Compound, Case, Method, Remark, Standard free energy change ΔG° at 25 °C [kJ mol⁻¹]
"aqueous conversion of [Fe(C6H6O7)(H2O)3] (octahedral, quintet, ligand bound by 1 alcohol OH and 2 carboxyl O, protonated at carboxyl O and coordinated alcohol O) to [Fe(C6H6O7)(H2O)4] (octahedral, quintet, ligand bound by 1 alcohol OH and 1 carboxyl O, protonated at carboxyl O and coordinated alcohol O)", "balanced by liquid water; ligand, in any protonation state: citrate", PBE0-D3(BJ)/SMD//B3LYP-D4 with no outer waters, not checked against measurements, 16.2
"aqueous conversion of [Pt(C2H7NO)2]²⁺ (square planar, singlet, ligand bound by 2 alcohol OH and 2 amine N, protonated at coordinated alcohol O ×2) to [Pt(C2H7NO)2(H2O)2]²⁺ (square planar, singlet, ligand bound by 2 amine N, protonated at alcohol O ×2)", "balanced by liquid water; ligand, in any protonation state: ethanolamine", PBE0-D3(BJ)/SMD//B3LYP-D4 with no outer waters, not checked against measurements, 16.5
"aqueous conversion of [Ce(C2H4O7P2)(H2O)4]⁻ (roughly pentagonal bipyramidal, doublet, ligand bound by 3 phosphoryl O, protonated at alcohol O) to [Ce(C2H5O7P2)(OH)(H2O)3]⁻ (octahedral, doublet, ligand bound by 2 phosphoryl O, protonated at alcohol O and phosphoryl O)", "balanced by liquid water; ligand, in any protonation state: 1-hydroxyethane-1,1-diphosphonate", r²SCAN-D4/SMD//B3LYP-D4 with no outer waters, "not checked against measurements; Ce's f orbital was held fixed, which can move it by several kJ/mol", 9.1
"aqueous conversion of [Ce(C6H5O3)(H2O)6]²⁺ (dodecahedral, doublet, ligand bound by 1 carbonyl O and 1 phenolic O) to [Ce(C6H5O3)(H2O)7]²⁺ (capped square antiprismatic, doublet, ligand bound by 1 carbonyl O and 1 phenolic O)", "balanced by liquid water; ligand, in any protonation state: maltolate", ωB97M-V/SMD//B3LYP-D4 with no outer waters, not checked against measurements, 3.2
"aqueous conversion of [Ru(C5H7O2)(OH)3(H2O)] (octahedral, triplet, ligand bound by 2 carbonyl O) to [Ru(C5H7O2)(OH)3(H2O)] (octahedral, singlet, ligand bound by 2 carbonyl O)", "ligand, in any protonation state: acetylacetonate", ωB97M-V/SMD//B3LYP-D4 with no outer waters, not checked against measurements, 22.3
"aqueous conversion of [Hf(C7H5O2)(OH)3(H2O)2] (pentagonal bipyramidal, singlet, ligand bound by 2 carboxyl O) to [Hf(C7H5O2)(OH)3(H2O)] (octahedral, singlet, ligand bound by 2 carboxyl O)", "balanced by liquid water; ligand, in any protonation state: benzoate", ωB97M-V/SMD//B3LYP-D4 with 12 explicit outer waters and a learned potential's vibrations, not checked against measurements; unsure by about 10 kJ/mol, 26.0
"the aqueous conversion of [Zn(C6H15NO3)(H2O)2]²⁺ (distorted octahedral, singlet, ligand bound by 3 alcohol OH and 1 amine N, protonated at coordinated alcohol O ×3) to [Zn(C6H15NO3)(H2O)]²⁺ (trigonal bipyramidal, singlet, ligand bound by 3 alcohol OH and 1 amine N, protonated at coordinated alcohol O ×3)", "balanced by liquid water; ligand, in any protonation state: triethanolamine", LC-ωPBE-D3(BJ)/SMD//B3LYP-D4 with no outer waters, not checked against measurements, 0.2
"the aqueous conversion of [Sc(C10H12N2O8)(H2O)]⁻ (distorted pentagonal bipyramidal, singlet, ligand bound by 2 amine N and 4 carboxyl O) to [Sc(C10H12N2O8)(H2O)2]⁻ (dodecahedral, singlet, ligand bound by 2 amine N and 4 carboxyl O)", "balanced by liquid water; ligand, in any protonation state: ethylenediaminetetraacetate", r²SCAN-D4/SMD//B3LYP-D4 with no outer waters, not checked against measurements, 5.7
"aqueous conversion of [In(C3H4N2)3(H2O)3]³⁺ (octahedral, singlet, ligand bound by 3 ring N, protonated at ring N ×3) to [In(C3H4N2)3(H2O)4]³⁺ (pentagonal bipyramidal, singlet, ligand bound by 3 ring N, protonated at ring N ×3)", "balanced by liquid water; ligand, in any protonation state: imidazole", r²SCAN-D4/SMD//B3LYP-D4 with no outer waters, not checked against measurements, 17.2
"the aqueous conversion of [WO(C2H4NO2)(OH)2(H2O)] (distorted octahedral, doublet, ligand bound by 1 amine N and 1 carboxyl O) to [WO(C2H4NO2)(OH)2] (square pyramidal, doublet, ligand bound by 1 amine N and 1 carboxyl O)", "balanced by liquid water; ligand, in any protonation state: glycinate", LC-ωPBE-D3(BJ)/SMD//B3LYP-D4 with no outer waters, not checked against measurements, -5.2
"aqueous conversion of [Ce(C5HF6O2)(H2O)6]²⁺ (square antiprismatic, doublet, ligand bound by 2 carbonyl O) to [Ce(C5HF6O2)(H2O)7]²⁺ (capped square antiprismatic, doublet, ligand bound by 2 carbonyl O)", "balanced by liquid water; ligand, in any protonation state: hexafluoroacetylacetonate", PBE0-D3(BJ)/SMD//B3LYP-D4 with no outer waters, not checked against measurements, 6.2
"aqueous conversion of [Zr(C7H5O3)(OH)3(H2O)2] (distorted octahedral, singlet, ligand bound by 1 carboxyl O, protonated at phenolic O) to [Zr(C7H5O3)(OH)3(H2O)] (octahedral, singlet, ligand bound by 1 carboxyl O and 1 phenolic O, protonated at carboxyl O)", "balanced by liquid water; ligand, in any protonation state: salicylate", r²SCAN-D4/SMD//B3LYP-D4 with no outer waters, not checked against measurements, 9.4
"aqueous conversion of [Cd(C6H4O2)2(H2O)2]²⁻ (distorted trigonal bipyramidal, singlet, ligand bound by 3 phenolic O) to [Cd(C6H4O2)2]²⁻ (tetrahedral, singlet, ligand bound by 4 phenolic O)", "balanced by liquid water; ligand, in any protonation state: catecholate", ωB97M-V/SMD//B3LYP-D4 with no outer waters, not checked against measurements, -29.1
"aqueous conversion of [MoO2(C6H4O2)2]²⁻ (distorted octahedral, singlet, ligand bound by 4 phenolic O) to [MoO2(C6H4O2)(C6H5O2)(OH)]²⁻ (octahedral, singlet, ligand bound by 3 phenolic O, protonated at phenolic O)", "balanced by liquid water; ligand, in any protonation state: catecholate", PBE0-D3(BJ)/SMD//B3LYP-D4 with no outer waters, not checked against measurements, 34.8
"aqueous conversion of [Ba(C5H7O2)(H2O)7]⁺ (distorted capped square antiprismatic, singlet, ligand bound by 2 carbonyl O) to [Ba(C5H7O2)(H2O)6]⁺ (dodecahedral, singlet, ligand bound by 2 carbonyl O)", "balanced by liquid water; ligand, in any protonation state: acetylacetonate", PBE0-D3(BJ)/SMD//B3LYP-D4 with no outer waters, not checked against measurements, -7.4
"aqueous conversion of [Sc(C3H3O4)(H2O)5]²⁺ (pentagonal bipyramidal, singlet, ligand bound by 2 carboxyl O, protonated at carboxyl O) to [Sc(C3H3O4)(H2O)6]²⁺ (capped trigonal prismatic, singlet, ligand bound by 1 carboxyl O, protonated at carboxyl O)", "balanced by liquid water; ligand, in any protonation state: malonate", PBE0-D3(BJ)/SMD//B3LYP-D4 with no outer waters, not checked against measurements, 12.1
"the aqueous conversion of [Fe(C4H4O6)(OH)(H2O)3]⁻ (distorted trigonal bipyramidal, quintet, ligand bound by 1 carboxyl O, protonated at alcohol O ×2) to [Fe(C4H4O6)(OH)(H2O)2]⁻ (octahedral, quintet, ligand bound by 2 alcohol OH and 1 carboxyl O, protonated at coordinated alcohol O ×2)", "balanced by liquid water; ligand, in any protonation state: L-tartrate", PBE0-D3(BJ)/SMD//B3LYP-D4 with no outer waters, not checked against measurements, 6.4
"the aqueous conversion of [Ca(C2H7O7P2)(H2O)5]⁺ (capped trigonal prismatic, singlet, ligand bound by 2 phosphoryl O, protonated at alcohol O and phosphoryl O ×3) to [Ca(C2H7O7P2)(H2O)7]⁺ (square antiprismatic, singlet, ligand bound by 1 phosphoryl O, protonated at alcohol O and phosphoryl O ×3)", "balanced by liquid water; ligand, in any protonation state: 1-hydroxyethane-1,1-diphosphonate", ωB97M-V/SMD//B3LYP-D4 with 12 explicit outer waters and a learned potential's vibrations, not checked against measurements; unsure by about 10 kJ/mol, 8.0
"the aqueous conversion of [Bi(C2O4)(OH)(H2O)3] (pentagonal pyramidal, singlet, ligand bound by 2 carboxyl O) to [Bi(C2O4)(OH)(H2O)] (seesaw, singlet, ligand bound by 2 carboxyl O)", "balanced by liquid water; ligand, in any protonation state: oxalate", ωB97M-V/SMD//B3LYP-D4 with no outer waters, not checked against measurements, -3.9
"the aqueous conversion of [Co(C2H3O2)2(H2O)4]⁺ (octahedral, singlet, ligand bound by 2 carboxyl O) to [Co(C2H3O2)(C2H4O2)(OH)(H2O)3]⁺ (octahedral, quintet, ligand bound by 2 carboxyl O, protonated at carboxyl O)", "balanced by liquid water; ligand, in any protonation state: acetate", LC-ωPBE-D3(BJ)/SMD//B3LYP-D4 with no outer waters, not checked against measurements, 37.1
"aqueous conversion of [Pd(C3H3O4)(H2O)3]⁺ (square planar, singlet, ligand bound by 1 carboxyl O, protonated at carboxyl O) to [Pd(C3H3O4)(H2O)2]⁺ (square planar, singlet, ligand bound by 2 carboxyl O, protonated at carboxyl O)", "balanced by liquid water; ligand, in any protonation state: malonate", ωB97M-V/SMD//B3LYP-D4 with no outer waters, not checked against measurements, 6.2
"the aqueous conversion of [TeF3(OH)] (seesaw, singlet) to [TeF3(OH)(H2O)] (square pyramidal, singlet)", balanced by liquid water, PBE0-D3(BJ)/SMD//B3LYP-D4 with no outer waters, not checked against measurements, 2.3
"the aqueous conversion of [Cr(NH3)(H2O)5]²⁺ (octahedral, quintet) to [Cr(NH3)(H2O)3]²⁺ (square planar, quintet)", balanced by liquid water, ωB97M-V/SMD//B3LYP-D4 with no outer waters, not checked against measurements, 17.2
"aqueous conversion of [HgBr(H2O)4]⁺ (distorted square pyramidal, singlet) to [HgBr(H2O)2]⁺ (T-shaped, singlet)", water in the balanced reaction taken as liquid, PBE0-D3(BJ)/SMD//B3LYP-D4 with no outer waters, not checked against measurements, -0.4